First-principles data

anatase TiO2 co-doped with 1 Ca on Ti and 2 F on O sites per 8 formula units, space group P-42m, lowest-energy configuration sampled, fully relaxed at zero pressure, a ≤ b in the parent anatase frame, single domain, strain held fixed, 0 K | r2SCAN+rVV10 with PBEsol's Born charges and ε∞ (remark: this method missed its lab check) | large-signal permittivity along b over ±1 MV/cm 43.8 | induced dipole moment per unit volume along b in a 1 MV/cm field 3.79 μC/cm2 | energy-storage density W at E = 1 MV/cm (E ∥ b) 1.88 J/cm³
8-formula-unit anatase TiO2 cell containing 2 Y_Ti and 1 oxygen vacancy (V_O), most stable configuration found, cell and ions fully relaxed, P1 symmetry, ideal anatase axes (a ≤ b), single-domain response at fixed strain, T = 0 K | DFT-LDA (remark: the same calculation in r2SCAN+rVV10 missed its lab check; the anatase cell is probably only metastable; the anatase cell is partly reconstructed) | large-signal permittivity along b over ±1 MV/cm 24.0 | P_ind along b (E = 1 MV/cm, stiffer sense) 1.98 μC/cm2 | charged energy density for a b-axis field of 1 MV/cm with the dielectrically stiffer polarity 0.97 J/cm³ | field-induced polarization at 1 MV/cm along b in the softer sense 2.10 μC/cm2 | Wst (1 MV/cm, E ∥ b, softer sense) 1.05 J/cm³
rutile TiO2 supercell of 12 formula units containing 1 titanium vacancy and 4 Ta substituting for Ti, lowest arrangement found, stress-free, space group Pmmm, the ideal rutile cell's axes a ≤ b, single domain at 0 K and fixed strain | DFT-LDA (remark: the same calculation in r2SCAN+rVV10 missed its lab check; the rutile cell can't hold a distortion that may lower it; functionals disagree on whether it's polar; undoped rutile TiO2 comes out much too soft) | c-axis large-signal dielectric constant κ for a ±1 MV/cm field swing 143 | P_ind along c (E = 1 MV/cm) 12.62 μC/cm2 | energy-storage density W at E = 1 MV/cm (E ∥ c) 5.19 J/cm³
(V + N)-doped rutile TiO2 (8-f.u. cell, 2 Ti replaced with V, 2 O replaced with N), lowest in energy of the configurations sampled, zero-stress P1 structure, undistorted rutile axes a ≤ b, monodomain at 0 K with strain held fixed | r2SCAN+rVV10 with PBEsol's Born charges and ε∞ (remark: this method missed its lab check; the cell is polar, so this may be a frozen ferroelectric's response; undoped rutile TiO2 comes out much too soft) | c-axis large-signal dielectric constant κ for a ±1 MV/cm field swing 113 | field-induced polarization at 1 MV/cm along c (stiffer field polarity) 7.91 μC/cm2 | stored energy per unit volume at 1 MV/cm applied along c in the stiffer sense 3.76 J/cm³ | induced polarization at 1 MV/cm in the softer direction along the c axis 11.87 μC/cm2 | energy storage density at 1 MV/cm in the softer direction along the c axis 6.41 J/cm³
anatase TiO2 with 1 Bi for Ti and 1 interstitial H in 8 formula units, lowest arrangement found, stress-free, space group P1, the ideal anatase cell's axes a ≤ b, single domain at 0 K and fixed strain | GGA-PBEsol (remark: the same calculation in r2SCAN+rVV10 missed its lab check; the cell is polar, so this may be a frozen ferroelectric's response) | large-signal permittivity along b over ±1 MV/cm 65.7 | P_ind along b (E = 1 MV/cm, stiffer sense) 5.13 μC/cm2 | charged energy density for a b-axis field of 1 MV/cm with the dielectrically stiffer polarity 2.34 J/cm³ | field-induced polarization at 1 MV/cm along b in the softer sense 6.32 μC/cm2 | Wst (1 MV/cm, E ∥ b, softer sense) 2.92 J/cm³
perovskite-phase SrTiO3 with Ba occupying 3 of the Sr sites in 4 formula units, lowest arrangement found, (001) film clamped to the lattice of SrMoO3, space group Pm, pseudocubic axes a ≤ b, single domain at 0 K and fixed strain | DFT-LDA (remark: the same calculation in r2SCAN+rVV10 missed its lab check; for one orientation of the dopants; seems to include a switch that may be irreversible; the cell is polar, so this may be a frozen ferroelectric's response; omits the quantum motion that keeps real SrTiO3 non-polar) | relative permittivity normal to the film between −1 and +1 MV/cm 264 | P_ind normal to the film (E = 1 MV/cm, stiffer sense) 6.60 μC/cm2 | stored energy density U (E = 1 MV/cm, out of plane, stiffer polarity) 2.99 J/cm³
rutile TiO2 with 6 Hf for Ti in 8 formula units, one quasi-random cell, stress-free, space group Cm, the ideal rutile cell's axes a ≤ b, single domain at 0 K and fixed strain | DFT-LDA (remark: the same calculation in r2SCAN+rVV10 missed its lab check; the cell is polar, so this may be a frozen ferroelectric's response; undoped rutile TiO2 comes out much too soft) | c-axis large-signal dielectric constant κ for a ±1 MV/cm field swing 37.5 | field-induced polarization at 1 MV/cm along c (stiffer field polarity) 3.23 μC/cm2 | stored energy per unit volume at 1 MV/cm applied along c in the stiffer sense 1.61 J/cm³ | induced polarization at 1 MV/cm in the softer direction along the c axis 3.24 μC/cm2 | energy storage density at 1 MV/cm in the softer direction along the c axis 1.62 J/cm³
TiO2 (anatase, 8 f.u.) with Ti partially replaced by 1 Bi and 1 Ta, most stable configuration found, cell and ions fully relaxed, P1 symmetry, ideal anatase axes (a ≤ b), single-domain response at fixed strain, T = 0 K | r2SCAN+rVV10 with PBEsol's Born charges and ε∞ (remark: this method missed its lab check; the cell is polar, so this may be a frozen ferroelectric's response) | a-axis relative permittivity between −1 and +1 MV/cm 49.2 | induced polarization P_ind (1 MV/cm, E ∥ a, stiffer sense) 4.24 μC/cm2 | Wst (1 MV/cm, E ∥ a, stiffer sense) 2.10 J/cm³ | polarization change ΔP along a under 1 MV/cm applied in the dielectrically softer sense 4.29 μC/cm2 | dielectric energy density under 1 MV/cm applied in the more polarizable sense along a 2.15 J/cm³
Ba2HfO4 in the Ruddlesden-Popper structure, (001) layer, +2% equibiaxial strain, P42/ncm monodomain, Ruddlesden-Popper aristotype axes a ≤ b, constant-strain conditions at 0 K | DFT-LDA (remark: not checked against measurements; functionals give different space groups) | relative permittivity normal to the film between −1 and +1 MV/cm 17.0 | out-of-plane induced polarization at 1 MV/cm 1.42 μC/cm2 | energy-storage density W at 1 MV/cm normal to the film 0.71 J/cm³
anatase TiO2 with 1 Mg for Ti and 1 O vacancy in 8 formula units, lowest arrangement found, stress-free, space group Cm, the ideal anatase cell's axes a ≤ b, single domain at 0 K and fixed strain | r2SCAN+rVV10 with PBEsol's Born charges and ε∞ (remark: this method missed its lab check; the anatase cell is probably only metastable; seems to include a switch that may be irreversible; the cell is polar, so this may be a frozen ferroelectric's response) | large-signal permittivity along b over ±1 MV/cm 81.6 | P_ind along b (E = 1 MV/cm, stiffer sense) 3.78 μC/cm2 | charged energy density for a b-axis field of 1 MV/cm with the dielectrically stiffer polarity 1.70 J/cm³ | field-induced polarization at 1 MV/cm along b in the softer sense 10.50 μC/cm2 | Wst (1 MV/cm, E ∥ b, softer sense) 3.93 J/cm³
anatase TiO2 co-doped with 1 Er substituting for Ti and 1 interstitial H per 8 formula units, most stable configuration found, cell and ions fully relaxed, P1 symmetry, ideal anatase axes (a ≤ b), single-domain response at fixed strain, T = 0 K | GGA-PBEsol (remark: the same calculation in r2SCAN+rVV10 missed its lab check; functionals disagree on whether it's polar; the cell is polar, so this may be a frozen ferroelectric's response) | large-signal permittivity along b over ±1 MV/cm 79.3 | P_ind along b (E = 1 MV/cm, stiffer sense) 5.63 μC/cm2 | charged energy density for a b-axis field of 1 MV/cm with the dielectrically stiffer polarity 2.47 J/cm³ | field-induced polarization at 1 MV/cm along b in the softer sense 8.23 μC/cm2 | Wst (1 MV/cm, E ∥ b, softer sense) 3.07 J/cm³
Y-doped rutile TiO2 with 2 Y replacing Ti and 1 O vacancy per 12 formula units, lowest in energy of the configurations sampled, zero-stress P1 structure, undistorted rutile axes a ≤ b, monodomain at 0 K with strain held fixed | DFT-LDA (remark: the same calculation in r2SCAN+rVV10 missed its lab check; the rutile cell can't hold a distortion that may lower it; functionals disagree on whether it's polar; the soft mode is very sensitive to the pseudopotentials; the cell is polar, so this may be a frozen ferroelectric's response; undoped rutile TiO2 comes out much too soft) | large-signal permittivity along b over ±1 MV/cm 50.7 | P_ind along b (E = 1 MV/cm, stiffer sense) 4.21 μC/cm2 | charged energy density for a b-axis field of 1 MV/cm with the dielectrically stiffer polarity 2.09 J/cm³ | field-induced polarization at 1 MV/cm along b in the softer sense 4.60 μC/cm2 | Wst (1 MV/cm, E ∥ b, softer sense) 2.31 J/cm³
Ruddlesden-Popper Sr3Ti2O7 with 2 Pb for Sr in 2 formula units, lowest arrangement found, stress-free, space group P-1, the ideal Ruddlesden-Popper cell's axes a ≤ b, single domain at 0 K and fixed strain | GGA-PBEsol (remark: the same calculation in r2SCAN+rVV10 missed its lab check) | a-axis relative permittivity between −1 and +1 MV/cm 140 | induced polarization P_ind (1 MV/cm, E ∥ a) 12.35 μC/cm2 | capacitive energy density at an a-axis electric field of 1 MV/cm 5.34 J/cm³
Y-doped rutile TiO2 with 2 Y replacing Ti and 1 O vacancy per 8 formula units, lowest arrangement found, (110) film clamped to the lattice of SnO2, space group Imm2, the ideal rutile cell's axes a ≤ b, single domain at 0 K and fixed strain | r2SCAN+rVV10 with PBEsol's Born charges and ε∞ (remark: this method missed its lab check; for one orientation of the dopants; undoped rutile TiO2 comes out much too soft) | relative permittivity normal to the film between −1 and +1 MV/cm 13.8 | out-of-plane induced polarization at 1 MV/cm 1.13 μC/cm2 | energy-storage density W at 1 MV/cm normal to the film 0.57 J/cm³
coherent, periodic (111) multilayer of perovskite-phase SrTiO3 and BaTiO3, 2 and 2 cation planes in turn, stress-free, space group Cm, pseudocubic axes a ≤ b ≤ c, single domain at 0 K and fixed strain | GGA-PBEsol (remark: the same calculation in r2SCAN+rVV10 missed its lab check; seems to include a switch that may be irreversible; the cell is polar, so this may be a frozen ferroelectric's response; omits the quantum motion that keeps real SrTiO3 non-polar) | mean out-of-plane relative permittivity over a field sweep of ±1 MV cm⁻¹ 402 | polarization induced by 1 MV/cm (normal to the layers, in the stiffer sense) 27.54 μC/cm² | energy density stored at 1 MV/cm (normal to the layers, in the stiffer sense) 6.28 J/cm³ | polarization induced by 1 MV/cm (normal to the layers, in the softer sense) 43.45 μC/cm² | energy density stored at 1 MV/cm (normal to the layers, in the softer sense) 6.35 J/cm³
rutile TiO2 with 1 Ti replaced by Sn in a supercell of 8 formula units, (101) film coherently strained to IrO2, space group P-1, ideal rutile axes, single domain, T = 0 K, constant strain | GGA-PBEsol (remark: the same calculation in r2SCAN+rVV10 missed its lab check; for one orientation of the dopants; undoped rutile TiO2 comes out much too soft) | relative permittivity normal to the film between −1 and +1 MV/cm 251 | out-of-plane induced polarization at 1 MV/cm 22.14 μC/cm2 | energy-storage density W at 1 MV/cm normal to the film 6.37 J/cm³
Sr2TiO4 in the Ruddlesden-Popper structure, (001) layer, -0.5% equibiaxial strain, I4/mmm monodomain, Ruddlesden-Popper aristotype axes a ≤ b, constant-strain conditions at 0 K | DFT-LDA (remark: the same calculation in r2SCAN+rVV10 missed its lab check) | relative permittivity normal to the film between −1 and +1 MV/cm 19.1 | out-of-plane induced polarization at 1 MV/cm 1.60 μC/cm2 | energy-storage density W at 1 MV/cm normal to the film 0.80 J/cm³
TiO2 (anatase, 8 f.u.) with Ti partially replaced by 3 Ga and 3 Ta, SQS, no configurational averaging, zero-stress cell, space group: P1, axes: ideal anatase, a ≤ b, single domain, strain-clamped, 0 K | r2SCAN+rVV10 with PBEsol's Born charges and ε∞ (remark: this method missed its lab check) | large-signal permittivity along b over ±1 MV/cm 38.1 | P_ind along b (E = 1 MV/cm, stiffer sense) 3.11 μC/cm2 | charged energy density for a b-axis field of 1 MV/cm with the dielectrically stiffer polarity 1.56 J/cm³ | field-induced polarization at 1 MV/cm along b in the softer sense 3.45 μC/cm2 | Wst (1 MV/cm, E ∥ b, softer sense) 1.74 J/cm³
Ruddlesden-Popper Sr3Zr2O7, (001) film at 0% biaxial strain, space group Cmc21, the ideal Ruddlesden-Popper cell's axes a ≤ b, single domain at 0 K and fixed strain | GGA-PBEsol (remark: not checked against measurements) | relative permittivity normal to the film between −1 and +1 MV/cm 19.1 | out-of-plane induced polarization at 1 MV/cm 1.60 μC/cm2 | energy-storage density W at 1 MV/cm normal to the film 0.80 J/cm³
anatase phase of TiO2, (112) film coherently strained by -2% in plane, C2/c, undistorted anatase frame with a ≤ b, monodomain at 0 K and fixed strain | r2SCAN+rVV10 with PBEsol's Born charges and ε∞ (remark: this method missed its lab check) | relative permittivity normal to the film between −1 and +1 MV/cm 54.6 | out-of-plane induced polarization at 1 MV/cm 4.75 μC/cm2 | energy-storage density W at 1 MV/cm normal to the film 2.37 J/cm³
anatase TiO2 with 1 B for Ti and 1 F for O in 8 formula units, lowest arrangement found, stress-free, space group P1, the ideal anatase cell's axes a ≤ b, single domain at 0 K and fixed strain | DFT-LDA (remark: the same calculation in r2SCAN+rVV10 missed its lab check; the cell is polar, so this may be a frozen ferroelectric's response) | a-axis relative permittivity between −1 and +1 MV/cm 42.7 | induced polarization P_ind (1 MV/cm, E ∥ a, stiffer sense) 3.61 μC/cm2 | Wst (1 MV/cm, E ∥ a, stiffer sense) 1.78 J/cm³ | polarization change ΔP along a under 1 MV/cm applied in the dielectrically softer sense 3.77 μC/cm2 | dielectric energy density under 1 MV/cm applied in the more polarizable sense along a 1.89 J/cm³
TiO2 (anatase, 16 f.u.) with Ti partially replaced by 1 Al and 1 Sb, lowest arrangement found, stress-free, space group Pmm2, the ideal anatase cell's axes a ≤ b, single domain at 0 K and fixed strain | r2SCAN+rVV10 with PBEsol's Born charges and ε∞ (remark: this method missed its lab check) | large-signal permittivity along b over ±1 MV/cm 46.8 | induced dipole moment per unit volume along b in a 1 MV/cm field 4.06 μC/cm2 | energy-storage density W at E = 1 MV/cm (E ∥ b) 2.03 J/cm³
Mg-doped rutile TiO2 with 1 Mg replacing Ti and 1 O vacancy per 8 formula units, lowest-energy configuration found, (110) film epitaxially strained to RuO2, space group P1, ideal rutile axes with a ≤ b, single domain at 0 K and constant strain | DFT-LDA (remark: the same calculation in r2SCAN+rVV10 missed its lab check; for one orientation of the dopants; the cell is polar, so this may be a frozen ferroelectric's response; undoped rutile TiO2 comes out much too soft) | relative permittivity normal to the film between −1 and +1 MV/cm 81.4 | P_ind normal to the film (E = 1 MV/cm, stiffer sense) 6.49 μC/cm2 | stored energy density U (E = 1 MV/cm, out of plane, stiffer polarity) 3.13 J/cm³
perovskite SrTiO3 with 2 Sc for Ti and 1 O vacancy in 4 formula units, lowest arrangement found, stress-free, space group Cm, pseudocubic axes a ≤ b ≤ c, single domain at 0 K and fixed strain | GGA-PBEsol (remark: the same calculation in r2SCAN+rVV10 missed its lab check; omits the quantum motion that keeps real SrTiO3 non-polar) | c-axis large-signal dielectric constant κ for a ±1 MV/cm field swing 32.9 | field-induced polarization at 1 MV/cm along c (stiffer field polarity) 2.82 μC/cm2 | stored energy per unit volume at 1 MV/cm applied along c in the stiffer sense 1.40 J/cm³ | induced polarization at 1 MV/cm in the softer direction along the c axis 2.84 μC/cm2 | energy storage density at 1 MV/cm in the softer direction along the c axis 1.42 J/cm³
TiO2/HfO2 superlattice (rutile phase, (100) stacking), 3 and 1 cation planes in turn, stress-free, space group P2, the ideal rutile cell's axes, single domain at 0 K and fixed strain | DFT-LDA (remark: the same calculation in r2SCAN+rVV10 missed its lab check; the cell is polar, so this may be a frozen ferroelectric's response; undoped rutile TiO2 comes out much too soft) | mean out-of-plane relative permittivity over a field sweep of ±1 MV cm⁻¹ 71.2 | polarization change ΔP⊥ under 1 MV/cm applied normal to the layers 6.21 μC/cm2 | dielectric energy density under a field of 1 MV/cm applied normal to the layers 3.10 J/cm³
KNbO3 with the perovskite structure, (001)-oriented film under -2% biaxial strain, space group P4mm, pseudocubic axes with a ≤ b, single domain, 0 K, constant strain | r2SCAN+rVV10 with PBEsol's Born charges and ε∞ (remark: this method missed its lab check; the cell is polar, so this may be a frozen ferroelectric's response) | relative permittivity normal to the film between −1 and +1 MV/cm 14.4 | P_ind normal to the film (E = 1 MV/cm, stiffer sense) 1.19 μC/cm2 | stored energy density U (E = 1 MV/cm, out of plane, stiffer polarity) 0.59 J/cm³
BaSnO3 with the perovskite structure, (111) layer, +2% equibiaxial strain, R-3c monodomain, pc axes a ≤ b ≤ c, constant-strain conditions at 0 K | GGA-PBEsol (remark: not checked against measurements; functionals give different space groups; the gap is narrow, which makes responses unsure) | relative permittivity normal to the film between −1 and +1 MV/cm 22.0 | out-of-plane induced polarization at 1 MV/cm 1.86 μC/cm2 | energy-storage density W at 1 MV/cm normal to the film 0.93 J/cm³
rutile polymorph of TiO2, (100) film strained 25% of the way to the lattice of MoO2, space group Pnnm, the ideal rutile cell's axes, single domain at 0 K and fixed strain | r2SCAN+rVV10 with PBEsol's Born charges and ε∞ (remark: this method missed its lab check; undoped rutile TiO2 comes out much too soft) | relative permittivity normal to the film between −1 and +1 MV/cm 179 | out-of-plane induced polarization at 1 MV/cm 15.78 μC/cm2 | energy-storage density W at 1 MV/cm normal to the film 7.37 J/cm³
anatase TiO2 co-doped with 2 Y substituting for Ti and 2 interstitial Li per 8 formula units, space group P-1, lowest-energy configuration sampled, fully relaxed at zero pressure, a ≤ b in the parent anatase frame, single domain, strain held fixed, 0 K | r2SCAN+rVV10 with PBEsol's Born charges and ε∞ (remark: this method missed its lab check; the anatase cell is partly reconstructed) | a-axis relative permittivity between −1 and +1 MV/cm 44.4 | induced polarization P_ind (1 MV/cm, E ∥ a) 3.84 μC/cm2 | capacitive energy density at an a-axis electric field of 1 MV/cm 1.92 J/cm³
perovskite-phase SrTiO3 with Hf occupying 1 of the Ti sites in 4 formula units, film orientation: (001), biaxial strain: -1%, space group: P4, axes: pseudocubic with a ≤ b, single domain, temperature: 0 K, fixed strain | r2SCAN+rVV10 with PBEsol's Born charges and ε∞ (remark: this method missed its lab check; functionals give different space groups; for one orientation of the dopants; the cell is polar, so this may be a frozen ferroelectric's response; omits the quantum motion that keeps real SrTiO3 non-polar) | relative permittivity normal to the film between −1 and +1 MV/cm 43.6 | P_ind normal to the film (E = 1 MV/cm, stiffer sense) 3.48 μC/cm2 | stored energy density U (E = 1 MV/cm, out of plane, stiffer polarity) 1.67 J/cm³
Ruddlesden-Popper Sr3Ti2O7 with 2 Sr replaced by Ca per 2 formula units, lowest arrangement found, stress-free, space group Cc, the ideal Ruddlesden-Popper cell's axes a ≤ b, single domain at 0 K and fixed strain | DFT-LDA (remark: the same calculation in r2SCAN+rVV10 missed its lab check; the cell is polar, so this may be a frozen ferroelectric's response) | large-signal permittivity along b over ±1 MV/cm 70.5 | P_ind along b (E = 1 MV/cm, stiffer sense) 5.66 μC/cm2 | charged energy density for a b-axis field of 1 MV/cm with the dielectrically stiffer polarity 2.73 J/cm³ | field-induced polarization at 1 MV/cm along b in the softer sense 6.64 μC/cm2 | Wst (1 MV/cm, E ∥ b, softer sense) 3.40 J/cm³
rutile TiO2 with 1 Al for Ti and 1 Ta for Ti in 8 formula units, lowest arrangement found, (101) film clamped to the lattice of RuO2, space group P1, the ideal rutile cell's axes, single domain at 0 K and fixed strain | DFT-LDA (remark: the same calculation in r2SCAN+rVV10 missed its lab check; for one orientation of the dopants; undoped rutile TiO2 comes out much too soft) | relative permittivity normal to the film between −1 and +1 MV/cm 101 | P_ind normal to the film (E = 1 MV/cm, stiffer sense) 8.29 μC/cm2 | stored energy density U (E = 1 MV/cm, out of plane, stiffer polarity) 4.04 J/cm³